Computed values

- RbBr2Cl (R3m): r2SCAN+rVV10 electrons per atom (filled shells, Rb 4p) 6.0, band centre from the valence band top (filled shells, Rb 4p) -9.39 eV, electrons per atom (filled shells, Br 4p) 5.2, band centre from the valence band top (filled shells, Br 4p) -1.81 eV, electrons per atom (filled shells, Cl 3p) 5.5, band centre from the valence band top (filled shells, Cl 3p) -1.65 eV
- ScMg3In (R3m): r2SCAN electrons per atom (filled shells, Sc 3d) 2.1, band centre from the Fermi level (filled shells, Sc 3d) -1.23 eV, electrons per atom (filled shells, In 5s) 1.5, band centre from the Fermi level (filled shells, In 5s) -5.89 eV, electrons per atom (filled shells, In 5p) 3.4, band centre from the Fermi level (filled shells, In 5p) -2.51 eV
- monoclinic AgGaSn (Cm): r2SCAN electrons per atom (filled shells, Ag 4d) 9.8, band centre from the Fermi level (filled shells, Ag 4d) -5.26 eV, electrons per atom (filled shells, Ga 4s) 1.3, band centre from the Fermi level (filled shells, Ga 4s) -5.94 eV, electrons per atom (filled shells, Ga 4p) 2.1, band centre from the Fermi level (filled shells, Ga 4p) -4.05 eV
- monoclinic Fr2SnPoS2 (C2/m): r2SCAN+rVV10 electrons per atom (filled shells, Sn 5s) 1.3, band centre from the valence band top (filled shells, Sn 5s) -7.96 eV, electrons per atom (filled shells, Sn 5p) 2.1, electrons per atom (filled shells, Po 6p) 4.7, band centre from the valence band top (filled shells, Po 6p) -0.99 eV, electrons per atom (filled shells, S 3p) 4.9
- orthorhombic YMnFeO5 (Pbam): r2SCAN+U electrons per atom (filled shells, Y 4d) 1.1, band centre from the valence band top (filled shells, Y 4d) -3.58 eV, electrons per atom (filled shells, Mn 3d) 4.8, band centre from the valence band top (filled shells, Mn 3d) -4.57 eV, electrons per atom (filled shells, Fe 3d) 5.7, band centre from the valence band top (filled shells, Fe 3d) -5.96 eV
- Ni4Pt2Ge (P1): r2SCAN electrons per atom (filled shells, Ge 4p) 3.0, band centre from the Fermi level (filled shells, Ge 4p) -5.04 eV
- orthorhombic YScMg4 (Immm): r2SCAN electrons per atom (filled shells, Y 4d) 2.7, band centre from the Fermi level (filled shells, Y 4d) -1.16 eV, electrons per atom (filled shells, Sc 3d) 2.0, band centre from the Fermi level (filled shells, Sc 3d) -0.89 eV
- hexagonal YMgPd2As2 (P63/mmc): r2SCAN electrons per atom (filled shells, Y 4d) 2.1, band centre from the Fermi level (filled shells, Y 4d) -3.03 eV, electrons per atom (filled shells, Pd 4d) 9.4, band centre from the Fermi level (filled shells, Pd 4d) -3.52 eV, electrons per atom (filled shells, As 4s) 1.6, band centre from the Fermi level (filled shells, As 4s) -11.84 eV